## Si: silicon with 1 P added and 3 Si removed, in charge state −1, structure b2b4ca
PBEsol results
ΔE vs. initial structure: -0.46 eV